Calculated properties

ωB97X-D3(BJ) gives the reactant complex of the gas-phase silylation RhCl3 + SiH4 → Rh(SiH3)Cl2 + HCl (singlet) (remark: a ground state's spin is unsure) a ΔS(298 K, 1 bar) relative to separated reactants of -141.6 J/(mol K).

ωB97X-D3(BJ) predicts that the product complex of the gas-phase protolysis Cu(iPr-amd) + CH3OH → Cu(CH3O) + HiPr-amd (singlet; HiPr-amd: N,N'-diisopropylacetamidine, iPr-amd: N,N'-diisopropylacetamidinate) has a ΔS(298 K, 1 bar) relative to separated reactants of -154.6 J/(mol K) and a sum of Hirshfeld charges on the atoms of the first reactant of 0.37 e.

ωB97X-D3(BJ) gives the reactant complex of the gas-phase oxidative addition Ru(CH3)Cp(CO) + HCl → RuH(CH3)CpCl(CO) (singlet state) a ΔS(298 K, 1 bar) relative to separated reactants of -140.4 J/(mol K) and a sum of Hirshfeld charges on the atoms of the first reactant of -0.18 e.

ωB97X-D3(BJ) predicts that the reactant complex of the gas-phase oxidative addition RhCl(PF3)2 + SiH2Cl2 → RhH(SiHCl2)Cl(PF3)2 (singlet) has a ΔS(298 K, 1 bar) relative to separated reactants of -175.0 J/(mol K), a length of the additional Rh-Cl bond between the two reactants of 2.44 Å, a Mayer bond order (MBO) of the additional Rh–Cl bond linking the reactants of 0.41, a length of the additional Cl-Si bond between the two reactants of 2.94 Å, a Mayer bond order (MBO) of the additional Cl–Si bond linking the reactants of 0.18 and a sum of Hirshfeld charges on the atoms of the first reactant of -0.09 e.

ωB97X-D3(BJ) predicts that the product complex of the gas-phase reaction Al(CH3CH(CH3)O)(CH3)2 + Si(NH2)4 → Al(CH3CH(CH3)O)(CH3)(NH2) + Si(CH3)(NH2)3 (singlet; second reactant: a molecular model of an amino group; surface modeled: silicon nitride) has a ΔS(298 K, 1 bar) relative to separated reactants of -180.0 J/(mol K), a length of the additional Al-N bond between the two reactants of 2.02 Å, a Mayer bond order (MBO) of the additional Al–N bond linking the reactants of 0.57 and a sum of Hirshfeld charges on the atoms of the first reactant of -0.08 e.

ωB97X-D3(BJ) predicts that the reactant complex of the gas-phase abstraction Ir(EtCp)(cod) + OH → Ir(cyclo[CH2CH2CHCHCH2CHCHCH])(EtCp) + H2O (doublet; cod: 1,5-cyclooctadiene) has a ΔS(298 K, 1 bar) relative to separated reactants of -135.0 J/(mol K), a length of the additional Ir-O bond between the two reactants of 2.13 Å, a Mayer bond order (MBO) of the additional Ir–O bond linking the reactants of 0.69, a sum of Hirshfeld charges on the atoms of the first reactant of 0.30 e and a net spin population on the first reactant fragment of 0.83.

ωB97X-D3(BJ) gives the post-reactive complex in the gas-phase abstraction reaction of RuOF4 with SiH3 to give RuOF3 and SiH3F (S = 1/2) a ΔS(298 K, 1 bar) relative to separated reactants of -115.4 J/(mol K), a sum of Hirshfeld charges on the atoms of the first reactant of -0.27 e and a net spin population on the first reactant fragment of 1.00.

ωB97X-D3(BJ) predicts that the prereaction complex for gas-phase formation of Rh(CH3O)(PF3)2 and HCl from RhCl(PF3)2 and CH3OH by protonolysis (singlet state) has a ΔS(298 K, 1 bar) relative to separated reactants of -165.4 J/(mol K) and a sum of Hirshfeld charges on the atoms of the first reactant of -0.17 e.

ωB97X-D3(BJ) gives the reactant complex of the gas-phase abstraction Pt(MeCp)(CH3)3 + H → Pt(MeCp)(CH2)(CH3)2 + H2 (S = 1/2) a ΔS(298 K, 1 bar) relative to separated reactants of -69.0 J/(mol K), a sum of Hirshfeld charges on the atoms of the first reactant of -0.02 e and a net spin population on the first reactant fragment of 0.03.

ωB97X-D3(BJ) gives the product complex of the gas-phase reaction MoOF4 + Si(OSiH3)3 → MoOF3 + SiF(OSiH3)3 (doublet; second reactant: a molecular model of an E′ centre, which is a threefold Si with an unpaired electron; surface modeled: silica) a ΔS(298 K, 1 bar) relative to separated reactants of -204.1 J/(mol K), a length of the additional Mo-O bond between the two reactants of 2.18 Å, a Mayer bond order (MBO) of the additional Mo–O bond linking the reactants of 0.28, a sum of Hirshfeld charges on the atoms of the first reactant of -0.30 e and a net spin population on the first reactant fragment of 0.98.

ωB97X-D3(BJ) gives the pre-reactive complex for gas-phase ligand exchange between SiH(CH3)3 and AlCl3 to form SiHCl(CH3)2 and Al(CH3)Cl2 (singlet state) a ΔS(298 K, 1 bar) relative to separated reactants of -140.8 J/(mol K), a length of the additional Si-Al bond between the two reactants of 3.08 Å, a Mayer bond order (MBO) of the additional Si–Al bond linking the reactants of 0.16, a length of the additional H-Al bond between the two reactants of 1.77 Å, a Mayer bond order (MBO) of the additional H–Al bond linking the reactants of 0.31 and a sum of Hirshfeld charges on the atoms of the first reactant of 0.23 e.

ωB97X-D3(BJ) predicts that the pre-reactive complex for gas-phase ligand exchange between PtCl2(CO)2 and Al(CH3)3 to form Pt(CH3)Cl(CO)2 and Al(CH3)2Cl (singlet state) has a ΔS(298 K, 1 bar) relative to separated reactants of -169.6 J/(mol K) and a sum of Hirshfeld charges on the atoms of the first reactant of 0.33 e.

ωB97X-D3(BJ) predicts that the product complex of the gas-phase silylation ScCp2Cl + SiH4 → Sc(SiH3)Cp2 + HCl (singlet state) has a ΔS(298 K, 1 bar) relative to separated reactants of -137.1 J/(mol K) and a sum of Hirshfeld charges on the atoms of the first reactant of 0.15 e.

ωB97X-D3(BJ) predicts that the precomplex for the vapor-phase conversion of Al(CH3)3 and SiF(OH)(OSiH3)2 into Al(OSiF(OSiH3)2)(CH3)2 and CH4 (singlet; second reactant: a molecular model of a silanol beside a fluoride; surface modeled: silica) has a ΔS(298 K, 1 bar) relative to separated reactants of -197.5 J/(mol K) and a sum of Hirshfeld charges on the atoms of the first reactant of -0.22 e.

ωB97X-D3(BJ) gives an intermediate of the gas-phase ligand exchange Pt(acac)2 + Si2H6 → PtH(acac) + CH3C(O)CHC(CH3)OSiH2SiH3 (singlet, whose only reacting bonds are the old Pt-O and the new Pt-H; acac: acetylacetonate) a ΔS(298 K, 1 bar) relative to separated reactants of -149.0 J/(mol K), a length of the additional Pt-Si bond between the two reactants of 2.30 Å, a Mayer bond order (MBO) of the additional Pt–Si bond linking the reactants of 0.95 and a sum of Hirshfeld charges on the atoms of the first reactant of 0.13 e.

ωB97X-D3(BJ) gives the reactant complex of the gas-phase addition MoO2Br2 + NH3 → Mo(NH2O)(OH)Br2 (singlet) a ΔS(298 K, 1 bar) relative to separated reactants of -144.0 J/(mol K), a length of the additional Mo-N bond between the two reactants of 2.29 Å, a Mayer bond order (MBO) of the additional Mo–N bond linking the reactants of 0.44 and a sum of Hirshfeld charges on the atoms of the first reactant of -0.27 e.

ωB97X-D3(BJ) gives the pre-reaction complex of the gas-phase reaction WCl5 + SiH(OSiH3)3 → WHCl4 + SiCl(OSiH3)3 (doublet; second reactant: a molecular model of a hydride; surface modeled: silica) a ΔS(298 K, 1 bar) relative to separated reactants of -198.6 J/(mol K), a length of the additional W-O bond between the two reactants of 2.22 Å, a Mayer bond order (MBO) of the additional W–O bond linking the reactants of 0.31, a sum of Hirshfeld charges on the atoms of the first reactant of -0.04 e and a net spin population on the first reactant fragment of 0.97.

ωB97X-D3(BJ) gives the pre-reaction complex for the gas-phase abstraction reaction ZrF4 + SiH3 → ZrF3 + SiH3F (S = 1/2) a ΔS(298 K, 1 bar) relative to separated reactants of -114.9 J/(mol K), a length of the additional Zr-Si bond between the two reactants of 3.23 Å, a Mayer bond order (MBO) of the additional Zr–Si bond linking the reactants of 0.19, a sum of Hirshfeld charges on the atoms of the first reactant of -0.15 e and a net spin population on the first reactant fragment of 0.23.

ωB97X-D3(BJ) predicts that an intermediate in the gas-phase reaction SiH3N(CH3)2 + SiHCl3 → SiH3SiCl3 + HN(CH3)2 (2S + 1 = 1, sole reacting bonds: old Si-N, new H-N) has a ΔS(298 K, 1 bar) relative to separated reactants of -160.9 J/(mol K) and a sum of Hirshfeld charges on the atoms of the first reactant of 0.47 e.

ωB97X-D3(BJ) gives the reactant complex of the gas-phase oxidative addition Ru(dmbd)(CO)2 + SiH2Cl2 → Ru(SiH2Cl)(dmbd)Cl(CO)2 (singlet; dmbd: 2,3-dimethylbutadiene) a ΔS(298 K, 1 bar) relative to separated reactants of -194.9 J/(mol K), a length of the additional Ru-H bond between the two reactants of 1.63 Å, a Mayer bond order (MBO) of the additional Ru–H bond linking the reactants of 0.57 and a sum of Hirshfeld charges on the atoms of the first reactant of 0.23 e.

ωB97X-D3(BJ) gives the post-reaction complex for the gas-phase ligand metathesis SiH2I2 + Al(CH3)3 → SiH2ICH3 + Al(CH3)2I (singlet state) a ΔS(298 K, 1 bar) relative to separated reactants of -163.8 J/(mol K), a length of the additional I-Al bond between the two reactants of 2.82 Å, a Mayer bond order (MBO) of the additional I–Al bond linking the reactants of 0.39 and a sum of Hirshfeld charges on the atoms of the first reactant of 0.06 e.

ωB97X-D3(BJ) predicts that the RhCl(CO)2···Si2Cl6 precursor complex on the gas-phase silylation pathway to Rh(SiCl3)(CO)2 + SiCl4 (singlet state) has a ΔS(298 K, 1 bar) relative to separated reactants of -180.4 J/(mol K), a length of the additional Rh-Cl bond between the two reactants of 2.43 Å, a Mayer bond order (MBO) of the additional Rh–Cl bond linking the reactants of 0.39, a length of the additional Cl-Si bond between the two reactants of 2.97 Å, a Mayer bond order (MBO) of the additional Cl–Si bond linking the reactants of 0.18 and a sum of Hirshfeld charges on the atoms of the first reactant of -0.05 e.

ωB97X-D3(BJ) gives the reactant complex of the gas-phase abstraction Cu(iPr-amd) + H → Cu(CH3CH(CH3)NC(CH3)NC(CH3)CH3) + H2 (doublet; iPr-amd: N,N'-diisopropylacetamidinate) a ΔS(298 K, 1 bar) relative to separated reactants of -100.7 J/(mol K), a length of the additional Cu-H bond between the two reactants of 1.51 Å, a Mayer bond order (MBO) of the additional Cu–H bond linking the reactants of 0.89, a sum of Hirshfeld charges on the atoms of the first reactant of 0.23 e and a net spin population on the first reactant fragment of 0.90.

ωB97X-D3(BJ) predicts that the pre-reactive complex for gas-phase ligand exchange between SiH(CH3)3 and Al(CH3)3 to form Si(CH3)4 and AlH(CH3)2 (singlet state) has a ΔS(298 K, 1 bar) relative to separated reactants of -149.7 J/(mol K) and a sum of Hirshfeld charges on the atoms of the first reactant of 0.18 e.